DFT results

binary-encounter-Bethe (BEB) theory on Hartree-Fock orbitals with an ωB97M-V threshold predicts that gaseous Co(CO)2(NO)(NH3) (name: amminedicarbonyl(nitrosyl)cobalt) (remark: not checked against measurements; its ionization threshold is unsure; Hartree-Fock's electronic state may differ from DFT's; spin-contaminated) has a total electron-impact ionization cross section at 8 eV of 0.0689 Å², a total electron-impact ionization cross section at 10 eV of 0.367 Å², a total electron-impact ionization cross section at 12 eV of 0.744 Å², a total electron-impact ionization cross section at 15 eV of 1.37 Å², a total electron-impact ionization cross section at 20 eV of 3.00 Å² and a total electron-impact ionization cross section at 30 eV of 6.90 Å². binary-encounter-Bethe (BEB) theory on Hartree-Fock orbitals with an ωB97M-V threshold gives gaseous Ir(acac)(chd) (name: (acetylacetonato)(1,3-cyclohexadiene)iridium) (remark: not checked against measurements; Hartree-Fock's electronic state may differ from DFT's) a total electron-impact ionization cross section at 8 eV of 0.232 Å², a total electron-impact ionization cross section at 10 eV of 1.05 Å², a total electron-impact ionization cross section at 12 eV of 2.65 Å², a total electron-impact ionization cross section at 15 eV of 5.71 Å², a total electron-impact ionization cross section at 20 eV of 12.5 Å² and a total electron-impact ionization cross section at 30 eV of 23.0 Å². binary-encounter-Bethe (BEB) theory on Hartree-Fock orbitals with an ωB97M-V threshold gives gaseous AlCl2(PH3) (name: dichloro(phosphine)aluminium) (remark: not checked against measurements) a total electron-impact ionization cross section at 8 eV of 0.165 Å², a total electron-impact ionization cross section at 10 eV of 0.625 Å², a total electron-impact ionization cross section at 12 eV of 1.06 Å², a total electron-impact ionization cross section at 15 eV of 2.90 Å², a total electron-impact ionization cross section at 20 eV of 6.39 Å² and a total electron-impact ionization cross section at 30 eV of 10.8 Å². binary-encounter-Bethe (BEB) theory on Hartree-Fock orbitals with an ωB97M-V threshold gives gaseous GeHEt2 (name: diethylhydridogermanium) (remark: not checked against measurements) a total electron-impact ionization cross section at 8 eV of 0.116 Å², a total electron-impact ionization cross section at 10 eV of 0.512 Å², a total electron-impact ionization cross section at 12 eV of 1.09 Å², a total electron-impact ionization cross section at 15 eV of 2.53 Å², a total electron-impact ionization cross section at 20 eV of 5.97 Å² and a total electron-impact ionization cross section at 30 eV of 10.9 Å². binary-encounter-Bethe (BEB) theory on Hartree-Fock orbitals with an ωB97M-V threshold predicts that gaseous LaF (name: lanthanum monofluoride) (remark: not checked against measurements; its ionization threshold is unsure; Hartree-Fock's electronic state may differ from DFT's; spin-contaminated) has a total electron-impact ionization cross section at 8 eV of 2.50 Å², a total electron-impact ionization cross section at 10 eV of 4.03 Å², a total electron-impact ionization cross section at 12 eV of 5.09 Å², a total electron-impact ionization cross section at 15 eV of 6.08 Å², a total electron-impact ionization cross section at 20 eV of 7.19 Å² and a total electron-impact ionization cross section at 30 eV of 8.08 Å². binary-encounter-Bethe (BEB) theory on Hartree-Fock orbitals with an ωB97M-V threshold predicts that gaseous Cu(thd) (name: (2,2,6,6-tetramethyl-3,5-heptanedionato)copper) (remark: not checked against measurements; its ionization threshold is unsure; Hartree-Fock's electronic state may differ from DFT's) has a total electron-impact ionization cross section at 8 eV of 0.0212 Å², a total electron-impact ionization cross section at 10 eV of 0.440 Å², a total electron-impact ionization cross section at 12 eV of 0.951 Å², a total electron-impact ionization cross section at 15 eV of 2.72 Å², a total electron-impact ionization cross section at 20 eV of 8.28 Å² and a total electron-impact ionization cross section at 30 eV of 17.6 Å². binary-encounter-Bethe (BEB) theory on Hartree-Fock orbitals with an ωB97M-V threshold gives gaseous FeCpH(CO) (name: carbonyl(cyclopentadienyl)hydridoiron) (remark: not checked against measurements; Hartree-Fock's electronic state may differ from DFT's) a total electron-impact ionization cross section at 8 eV of 0.0138 Å², a total electron-impact ionization cross section at 10 eV of 0.365 Å², a total electron-impact ionization cross section at 12 eV of 1.19 Å², a total electron-impact ionization cross section at 15 eV of 2.52 Å², a total electron-impact ionization cross section at 20 eV of 5.36 Å² and a total electron-impact ionization cross section at 30 eV of 10.2 Å². binary-encounter-Bethe (BEB) theory on Hartree-Fock orbitals with an ωB97M-V threshold predicts that gaseous Hf(NEtMe)3 (name: tris(ethylmethylamido)hafnium) (remark: not checked against measurements; Hartree-Fock's electronic state may differ from DFT's) has a total electron-impact ionization cross section at 8 eV of 1.05 Å², a total electron-impact ionization cross section at 10 eV of 1.98 Å², a total electron-impact ionization cross section at 12 eV of 3.29 Å², a total electron-impact ionization cross section at 15 eV of 6.26 Å², a total electron-impact ionization cross section at 20 eV of 13.5 Å² and a total electron-impact ionization cross section at 30 eV of 24.5 Å². binary-encounter-Bethe (BEB) theory on Hartree-Fock orbitals with an ωB97M-V threshold gives gaseous B(AsH3) (name: (arsine)boron) (remark: not checked against measurements) a total electron-impact ionization cross section at 8 eV of 0.303 Å², a total electron-impact ionization cross section at 10 eV of 0.926 Å², a total electron-impact ionization cross section at 12 eV of 1.70 Å², a total electron-impact ionization cross section at 15 eV of 2.70 Å², a total electron-impact ionization cross section at 20 eV of 4.63 Å² and a total electron-impact ionization cross section at 30 eV of 6.84 Å². binary-encounter-Bethe (BEB) theory on Hartree-Fock orbitals with an ωB97M-V threshold predicts that gaseous Rh(C5Me5)(cod) (name: (1,5-cyclooctadiene)(pentamethylcyclopentadienyl)rhodium) (remark: not checked against measurements; Hartree-Fock's electronic state may differ from DFT's) has a total electron-impact ionization cross section at 8 eV of 0.517 Å², a total electron-impact ionization cross section at 10 eV of 1.56 Å², a total electron-impact ionization cross section at 12 eV of 3.40 Å², a total electron-impact ionization cross section at 15 eV of 7.58 Å², a total electron-impact ionization cross section at 20 eV of 17.7 Å² and a total electron-impact ionization cross section at 30 eV of 32.9 Å². binary-encounter-Bethe (BEB) theory on Hartree-Fock orbitals with an ωB97M-V threshold gives gaseous InMe2(NC4H8) (name: dimethyl(pyrrolidino)indium) (remark: not checked against measurements) a total electron-impact ionization cross section at 8 eV of 0.137 Å², a total electron-impact ionization cross section at 10 eV of 0.604 Å², a total electron-impact ionization cross section at 12 eV of 1.40 Å², a total electron-impact ionization cross section at 15 eV of 3.44 Å², a total electron-impact ionization cross section at 20 eV of 8.27 Å² and a total electron-impact ionization cross section at 30 eV of 15.2 Å². binary-encounter-Bethe (BEB) theory on Hartree-Fock orbitals with an ωB97M-V threshold predicts that gaseous TaCl3(NMe2) (name: trichloro(dimethylamido)tantalum) (remark: not checked against measurements; Hartree-Fock's electronic state may differ from DFT's) has a total electron-impact ionization cross section at 8 eV of 0.132 Å², a total electron-impact ionization cross section at 10 eV of 0.390 Å², a total electron-impact ionization cross section at 12 eV of 0.753 Å², a total electron-impact ionization cross section at 15 eV of 2.49 Å², a total electron-impact ionization cross section at 20 eV of 7.25 Å² and a total electron-impact ionization cross section at 30 eV of 13.9 Å². binary-encounter-Bethe (BEB) theory on Hartree-Fock orbitals with an ωB97M-V threshold gives gaseous Ge(NMe2) (name: (dimethylamido)germanium) (remark: not checked against measurements) a total electron-impact ionization cross section at 8 eV of 0.504 Å², a total electron-impact ionization cross section at 10 eV of 1.12 Å², a total electron-impact ionization cross section at 12 eV of 1.98 Å², a total electron-impact ionization cross section at 15 eV of 3.23 Å², a total electron-impact ionization cross section at 20 eV of 5.67 Å² and a total electron-impact ionization cross section at 30 eV of 9.04 Å². binary-encounter-Bethe (BEB) theory on Hartree-Fock orbitals with an ωB97M-V threshold gives gaseous GaMe(hfac) (name: (hexafluoroacetylacetonato)(methyl)gallium) (remark: not checked against measurements) a total electron-impact ionization cross section at 8 eV of 0.0908 Å², a total electron-impact ionization cross section at 10 eV of 0.306 Å², a total electron-impact ionization cross section at 12 eV of 0.526 Å², a total electron-impact ionization cross section at 15 eV of 1.16 Å², a total electron-impact ionization cross section at 20 eV of 3.53 Å² and a total electron-impact ionization cross section at 30 eV of 9.54 Å². binary-encounter-Bethe (BEB) theory on Hartree-Fock orbitals with an ωB97M-V threshold predicts that gaseous Mo(PhEt)(CO)2 (name: dicarbonyl(ethylbenzene)molybdenum) (remark: not checked against measurements; Hartree-Fock's electronic state may differ from DFT's) has a total electron-impact ionization cross section at 8 eV of 0.473 Å², a total electron-impact ionization cross section at 10 eV of 1.85 Å², a total electron-impact ionization cross section at 12 eV of 3.26 Å², a total electron-impact ionization cross section at 15 eV of 5.65 Å², a total electron-impact ionization cross section at 20 eV of 11.0 Å² and a total electron-impact ionization cross section at 30 eV of 19.5 Å². binary-encounter-Bethe (BEB) theory on Hartree-Fock orbitals with an ωB97M-V threshold predicts that gaseous CaF (name: calcium monofluoride) (remark: not checked against measurements) has a total electron-impact ionization cross section at 8 eV of 1.45 Å², a total electron-impact ionization cross section at 10 eV of 2.40 Å², a total electron-impact ionization cross section at 12 eV of 3.02 Å², a total electron-impact ionization cross section at 15 eV of 3.61 Å², a total electron-impact ionization cross section at 20 eV of 4.42 Å² and a total electron-impact ionization cross section at 30 eV of 5.09 Å². binary-encounter-Bethe (BEB) theory on Hartree-Fock orbitals with an ωB97M-V threshold gives gaseous Cu(acac)(OH2) (name: (acetylacetonato)(aqua)copper) (remark: not checked against measurements; its ionization threshold is unsure; Hartree-Fock's electronic state may differ from DFT's) a total electron-impact ionization cross section at 8 eV of 0.135 Å², a total electron-impact ionization cross section at 10 eV of 0.630 Å², a total electron-impact ionization cross section at 12 eV of 1.17 Å², a total electron-impact ionization cross section at 15 eV of 2.34 Å², a total electron-impact ionization cross section at 20 eV of 5.63 Å² and a total electron-impact ionization cross section at 30 eV of 11.3 Å². binary-encounter-Bethe (BEB) theory on Hartree-Fock orbitals with an ωB97M-V threshold gives gaseous CaH (name: calcium monohydride) (remark: not checked against measurements) a total electron-impact ionization cross section at 8 eV of 1.69 Å², a total electron-impact ionization cross section at 10 eV of 2.90 Å², a total electron-impact ionization cross section at 12 eV of 4.09 Å², a total electron-impact ionization cross section at 15 eV of 5.30 Å², a total electron-impact ionization cross section at 20 eV of 6.34 Å² and a total electron-impact ionization cross section at 30 eV of 6.83 Å². binary-encounter-Bethe (BEB) theory on Hartree-Fock orbitals with an ωB97M-V threshold gives gaseous MoMe(CO) (name: carbonyl(methyl)molybdenum) (remark: not checked against measurements; Hartree-Fock's electronic state may differ from DFT's) a total electron-impact ionization cross section at 8 eV of 0.0689 Å², a total electron-impact ionization cross section at 10 eV of 0.443 Å², a total electron-impact ionization cross section at 12 eV of 1.35 Å², a total electron-impact ionization cross section at 15 eV of 2.83 Å², a total electron-impact ionization cross section at 20 eV of 5.18 Å² and a total electron-impact ionization cross section at 30 eV of 8.45 Å². binary-encounter-Bethe (BEB) theory on Hartree-Fock orbitals with an ωB97M-V threshold predicts that gaseous GeBr (name: bromogermylidyne radical) (remark: not checked against measurements) has a total electron-impact ionization cross section at 8 eV of 0.141 Å², a total electron-impact ionization cross section at 10 eV of 0.593 Å², a total electron-impact ionization cross section at 12 eV of 1.21 Å², a total electron-impact ionization cross section at 15 eV of 2.82 Å², a total electron-impact ionization cross section at 20 eV of 4.90 Å² and a total electron-impact ionization cross section at 30 eV of 7.15 Å². binary-encounter-Bethe (BEB) theory on Hartree-Fock orbitals with an ωB97M-V threshold predicts that gaseous V(NMe2)4 (name: tetrakis(dimethylamido)vanadium) (remark: not checked against measurements; Hartree-Fock's electronic state may differ from DFT's) has a total electron-impact ionization cross section at 8 eV of 0.279 Å², a total electron-impact ionization cross section at 10 eV of 1.00 Å², a total electron-impact ionization cross section at 12 eV of 2.17 Å², a total electron-impact ionization cross section at 15 eV of 4.79 Å², a total electron-impact ionization cross section at 20 eV of 11.8 Å² and a total electron-impact ionization cross section at 30 eV of 22.7 Å². binary-encounter-Bethe (BEB) theory on Hartree-Fock orbitals with an ωB97M-V threshold predicts that gaseous GeMe2Cl (name: chlorodimethylgermanium) (remark: not checked against measurements) has a total electron-impact ionization cross section at 8 eV of 0.00256 Å², a total electron-impact ionization cross section at 10 eV of 0.311 Å², a total electron-impact ionization cross section at 12 eV of 0.676 Å², a total electron-impact ionization cross section at 15 eV of 1.99 Å², a total electron-impact ionization cross section at 20 eV of 4.93 Å² and a total electron-impact ionization cross section at 30 eV of 8.96 Å². binary-encounter-Bethe (BEB) theory on Hartree-Fock orbitals with an ωB97M-V threshold predicts that gaseous IrCp(CO)(OH2) (name: aqua(carbonyl)(cyclopentadienyl)iridium) (remark: not checked against measurements; Hartree-Fock's electronic state may differ from DFT's) has a total electron-impact ionization cross section at 8 eV of 0.515 Å², a total electron-impact ionization cross section at 10 eV of 1.29 Å², a total electron-impact ionization cross section at 12 eV of 2.71 Å², a total electron-impact ionization cross section at 15 eV of 4.85 Å², a total electron-impact ionization cross section at 20 eV of 8.99 Å² and a total electron-impact ionization cross section at 30 eV of 15.5 Å². binary-encounter-Bethe (BEB) theory on Hartree-Fock orbitals with an ωB97M-V threshold gives gaseous Zr(MeCp)Me (name: methyl(methylcyclopentadienyl)zirconium) (remark: not checked against measurements; Hartree-Fock's electronic state may differ from DFT's) a total electron-impact ionization cross section at 8 eV of 0.797 Å², a total electron-impact ionization cross section at 10 eV of 1.93 Å², a total electron-impact ionization cross section at 12 eV of 3.55 Å², a total electron-impact ionization cross section at 15 eV of 5.92 Å², a total electron-impact ionization cross section at 20 eV of 10.5 Å² and a total electron-impact ionization cross section at 30 eV of 16.8 Å².